| Formula | Symmetry | Method | Remark | Result |
|---|---|---|---|---|
| Zr2Fe3Ga4 | Fmmm | r2SCAN | - | magnetic moment 0.57 μB/atom |
| Pt3Cs2Po4 | Fmmm, orthorhombic | r2SCAN+rVV10 | - | volume 34.8 Å³/atom |
| Ga4Au3PdSr2 | P-4m2, tetragonal | r2SCAN | metallic, and in good metals electrons carry most of the heat | bulk over shear modulus 3.44; longitudinal sound speed 3.47 km/s; transverse sound speed 1.59 km/s; mean sound speed 1.79 km/s; Debye temperature 193 K; minimum lattice thermal conductivity 0.49 W/(m K) |
| MnMo3B4 | Pmm2, orthorhombic | r2SCAN | - | shear modulus 202 GPa; Young's modulus 491 GPa; Poisson ratio 0.22; density 8.07 g/cm³; hydrostatic bulk modulus 290 GPa; universal anisotropy index 0.07 |